We ran HSE06 + SOC on GeIr$_2$Se$_5$ (P2/m) and found that its intrinsic carrier concentration at 900 K is 1e+17 cm^-3.

We ran r2SCAN + SOC on MgSiAsP (I2$_1$2$_1$2$_1$) and found that its intrinsic carrier concentration at 900 K is 3.9e+15 cm^-3.

We ran r2SCAN + SOC on CsAu3Se2 (P-3m1) and found that its intrinsic carrier concentration at 900 K is 1.1e+15 cm^-3.

When the gallium telluride Ga$_2$Te$_3$ (Imm2) is calculated with HSE06 + SOC, the intrinsic carrier concentration at 600 K is 1e+16 cm^-3 and the intrinsic carrier concentration at 900 K is 4e+17 cm^-3.

When the strontium indium phosphide SrIn$_2$P$_2$ (R$\bar{3}$m) is calculated with HSE06 + SOC, the intrinsic carrier concentration at 600 K is 6.6e+14 cm^-3 and the intrinsic carrier concentration at 900 K is 3.6e+16 cm^-3.

We ran HSE06 + SOC on Ba$_2$GeTe$_2$Se$_2$ (P2$_1$/m) and found that its intrinsic carrier concentration at 900 K is 1.3e+16 cm^-3.

We ran r2SCAN + SOC on CuAu-ordered InAlAs$_2$ (P$\bar{4}$m2) and found that its intrinsic carrier concentration at 600 K is 1e+14 cm^-3 and its intrinsic carrier concentration at 900 K is 1.1e+16 cm^-3.

When Ta2NiSe5 (Cmcm) is calculated with r2SCAN + SOC (remark: The undoped crystal's own electrons and holes change the coefficient by 10 μV/K or more up to 10²⁰ per cm³ at 300 K, up to 10²¹ at 600 K and up to 10²¹ at 900 K, and the second set's often at heavier doping and lower temperature too. Those values, of which some even have their sign reversed, hang on the overlap, and on giving electrons and holes the same relaxation time. r2SCAN can close a real gap. HSE06 gives these bands no gap), the intrinsic carrier concentration at 300 K is 1.7e+20 cm^-3, the intrinsic carrier concentration at 600 K is 3e+20 cm^-3 and the intrinsic carrier concentration at 900 K is 4.3e+20 cm^-3.

When SrCuScSe$_2$S (Cmcm) is calculated with r2SCAN + SOC (remark: The undoped crystal's own electrons and holes change the coefficient by 10 μV/K or more up to 10¹⁸ per cm³ at 900 K, and the second set's often at heavier doping and lower temperature too. Those values hang on the gap, and on giving electrons and holes the same relaxation time. r2SCAN usually makes a gap too narrow. HSE06 gives these bands a gap of 1.57 eV), the intrinsic carrier concentration at 600 K is 5.3e+15 cm^-3 and the intrinsic carrier concentration at 900 K is 2.5e+17 cm^-3.

When Sr$_3$SbN (P6$_3$/mmc) is calculated with HSE06 + SOC, the intrinsic carrier concentration at 900 K is 5.1e+15 cm^-3.

When Hg$_2$Ge$_2$AsP$_3$ (C2) is calculated with HSE06 + SOC, the intrinsic carrier concentration at 300 K is 7e+13 cm^-3, the intrinsic carrier concentration at 600 K is 3.2e+16 cm^-3 and the intrinsic carrier concentration at 900 K is 3.8e+17 cm^-3.

We ran r2SCAN + SOC on AgCu2AsS4 (I-42m) (remark: The undoped crystal's own electrons and holes change the coefficient by 10 μV/K or more up to 10¹⁹ per cm³ at 600 K and up to 10²⁰ at 900 K, and the second set's often at heavier doping and lower temperature too. Those values hang on the gap, and on giving electrons and holes the same relaxation time. r2SCAN usually makes a gap too narrow. HSE06 gives these bands a gap of 1.21 eV) and found that its intrinsic carrier concentration at 300 K is 2.2e+15 cm^-3, its intrinsic carrier concentration at 600 K is 7.9e+17 cm^-3 and its intrinsic carrier concentration at 900 K is 1e+19 cm^-3.

When Sc$_2$OSe$_2$ (C2/m) is calculated with r2SCAN + SOC, the intrinsic carrier concentration at 900 K is 3.4e+16 cm^-3.

When the strontium aluminum arsenide Sr$_3$AlAs$_3$ (Cmce) is calculated with r2SCAN + SOC (remark: The undoped crystal's own electrons and holes change the coefficient by 10 μV/K or more up to 10¹⁸ per cm³ at 900 K, and the second set's often at heavier doping and lower temperature too. Those values hang on the gap, and on giving electrons and holes the same relaxation time. r2SCAN usually makes a gap too narrow. HSE06 gives these bands a gap of 1.52 eV), the intrinsic carrier concentration at 600 K is 3.8e+14 cm^-3 and the intrinsic carrier concentration at 900 K is 5.2e+16 cm^-3.

When stannite Cu2ZnSiTe4 (I-42m) is calculated with r2SCAN + SOC (remark: The undoped crystal's own electrons and holes change the coefficient by 10 μV/K or more up to 10¹⁹ per cm³ at 600 K and up to 10¹⁹ at 900 K, and the second set's often at heavier doping and lower temperature too. Those values, of which some even have their sign reversed, hang on the gap, and on giving electrons and holes the same relaxation time. r2SCAN usually makes a gap too narrow. HSE06 gives these bands a gap of 0.84 eV), the intrinsic carrier concentration at 300 K is 7.4e+15 cm^-3, the intrinsic carrier concentration at 600 K is 7.7e+17 cm^-3 and the intrinsic carrier concentration at 900 K is 5.2e+18 cm^-3.

We ran HSE06 + SOC on cinnabar-type HgSe (P3$_2$21) and found that its intrinsic carrier concentration at 900 K is 1.7e+16 cm^-3.

When cuprite Cu$_2$O is calculated with HSE06 + SOC, the intrinsic carrier concentration at 900 K is 7.9e+14 cm^-3.

When Cu$_2$HgGeSe$_3$S (Cm) is calculated with HSE06 + SOC, the intrinsic carrier concentration at 300 K is 3.5e+13 cm^-3, the intrinsic carrier concentration at 600 K is 3.8e+16 cm^-3 and the intrinsic carrier concentration at 900 K is 5.6e+17 cm^-3.

When Ca2Mg2GeSi (P4mm) is calculated with HSE06 + SOC, the intrinsic carrier concentration at 300 K is 5.9e+15 cm^-3, the intrinsic carrier concentration at 600 K is 1.5e+18 cm^-3 and the intrinsic carrier concentration at 900 K is 1.2e+19 cm^-3.

We ran HSE06 + SOC on Ag$_2$In$_2$Te$_3$S (C2) and found that its intrinsic carrier concentration at 600 K is 1.2e+15 cm^-3 and its intrinsic carrier concentration at 900 K is 5.5e+16 cm^-3.

When Ag4TiSe4 (I-42m) is calculated with HSE06 + SOC, the intrinsic carrier concentration at 900 K is 2.4e+15 cm^-3.

When the aluminum selenide AlSe (P6$_3$/mmc) is calculated with HSE06 + SOC, the intrinsic carrier concentration at 900 K is 1.8e+15 cm^-3.

We ran r2SCAN + SOC on InGeTe3 (P-31m) (remark: The undoped crystal's own electrons and holes change the coefficient by 10 μV/K or more up to 10¹⁸ per cm³ at 600 K and up to 10¹⁹ at 900 K, and the second set's often at heavier doping and lower temperature too. Those values, of which some even have their sign reversed, hang on the gap, and on giving electrons and holes the same relaxation time. r2SCAN usually makes a gap too narrow. HSE06 gives these bands a gap of 0.78 eV) and found that its intrinsic carrier concentration at 300 K is 3.1e+14 cm^-3, its intrinsic carrier concentration at 600 K is 2.2e+17 cm^-3 and its intrinsic carrier concentration at 900 K is 3.4e+18 cm^-3.

When Ti3AlC2 (P63/mmc) is calculated with HSE06 + SOC, the intrinsic carrier concentration at 300 K is 7.9e+21 cm^-3, the intrinsic carrier concentration at 600 K is 7.9e+21 cm^-3 and the intrinsic carrier concentration at 900 K is 8e+21 cm^-3.